First-principles data

Crystal & Case & Method & Remark & Result \\
\hline
InGaZnO$_{4}$ (amorphous) & O atom (bonded to 1 In, 1 Ga and 1 Zn; 1.81 Å from the defect) at interstitial H (charge -1; as a hydroxyl; nearest metals Ga at 2.6 Å, Zn at 2.6 Å, Zn at 2.7 Å, In at 3.0 Å and Ga at 3.2 Å) & HSE06 on r2SCAN geometries & such values missed their lab check; a learned potential made the glass; it may ionize in a larger cell; metals trap two of the electrons, and in HSE06 such forms are almost never as stable as charge +1; includes a lasting rearrangement of the glass & quadrupole coupling C_Q of ¹⁷O 4.22 MHz \\
amorphous mixed oxide of indium, gallium and zinc in the atomic proportions 1:4:1 & O atom (bonded to 2 Ga and 1 Zn; 3.91 Å from the defect) at an O vacancy holding one H (charge -1; as H on metal; the missing O was bonded to 1 In and 2 Ga; nearest metals Ga at 1.4 Å, In at 1.9 Å, Ga at 2.1 Å, In at 3.4 Å and Ga at 3.5 Å) & r2SCAN meta-GGA & such values missed their lab check; a learned potential made the glass; metals trap two of the electrons, and in HSE06 such forms are almost never as stable as charge +1 & quadrupole coupling C_Q of ¹⁷O 4.55 MHz; field-gradient asymmetry η 0.43 \\